When the electron-induced fragmentation of gas-phase OF into F⁺, a neutral oxygen atom and 2 outgoing electrons is calculated with ωB97M-V//ωB97X-D3(BJ) (remark: not checked against measurements), the thermochemical threshold energy at 0 K is 19.72 eV. We ran CCSD(T)//ωB97X-D3(BJ) on the gas-phase dissociative electron attachment e⁻ + SeOCl → SeCl + O⁻ (remark: not checked against measurements) and found that its thermochemical threshold energy at 0 K is 2.53 eV. When the gas-phase dissociative ionization e⁻ + MoCl4(OMe) → MoCl3(OMe) + Cl⁺ + 2 e⁻ is calculated with B2GP-PLYP-D3(BJ)//ωB97X-D3(BJ) (remark: not checked against measurements), the thermochemical threshold energy at 0 K is 15.42 eV. When the dissociative attachment process e + GeFBr3 → Br + GeFBr2⁻ in the gas phase is calculated with B2GP-PLYP-D3(BJ)//ωB97X-D3(BJ) (remark: not checked against measurements), the thermochemical threshold energy at 0 K is -0.62 eV.